compound; case; theory; remark; log10(k/s⁻¹) from the adsorbed state at 250 °C
amorphous SiO2 with 4.1×10¹⁴ OH/cm²; "reaction O-[C5H13O2Si]* + HfI4 → O-HfI3* + [C5H13O2Si]I at a full inhibitor layer of trimethoxy(propyl)silane (bound by Si(nPr)(OMe)3 + H* → SiC5H13O2* + CH4O; 2.8 per nm²), 1.45 nm² periodic slab, gas held at 10 Pa"; transition-state theory on rev-vdW-DF2//r²SCAN+rVV10; "not checked against measurements; a higher saddle may lie on the way; an unconfirmed saddle; one patch of a glass that a learned potential made; the slab has a lower form; with estimated vibrations"; -16.5